DFT results

1. Ca4Cl3N3Sr2 [P-3m1, trigonal]: HSE theoretical least direct gap 3.21 eV, theoretical band gap with spin-orbit coupling 3.21 eV